- P (phosphorus) (Cmce, orthorhombic), black-phosphorus-type structure, axes a < c < b, in tension along [100], other stresses relaxed: r2SCAN+rVV10 (remark: on a k-mesh that may miss the band edges; past the first instability in r2SCAN+rVV10) calculated band gap (at 22.5% tensile strain) 0.00 eV, calculated band gap (at 25% tensile strain) 0.00 eV, calculated band gap (at 27.5% tensile strain) 0.00 eV, calculated band gap (at 30% tensile strain) 0.00 eV
- BP (boron phosphide) (F-43m, cubic), in tension along [100], other stresses relaxed: HSE06 on r2SCAN geometries (remark: past the first instability in r2SCAN; on a coarse k-mesh that may miss the band edges) band gap (at r2SCAN's highest stress) 0.00 eV